DFT results

compound & system & functional & remark & quadrupole coupling C_Q of ⁶⁷Zn [MHz] & field-gradient asymmetry η \\
\hline
non-crystalline InGaZnO$_4$ & Zn atom (bonded to 4 O; 3.74 Å from the defect) at an O vacancy holding one H (charge +1; as H on metal; the missing O was bonded to 1 In, 1 Ga and 1 Zn; nearest metals Ga at 1.8 Å, Zn at 2.1 Å, In at 2.4 Å, Zn at 3.0 Å and Ga at 3.5 Å) & r²SCAN & such values missed their lab check; a learned potential made the glass; includes a lasting rearrangement of the glass & -16.2 & 0.51 \\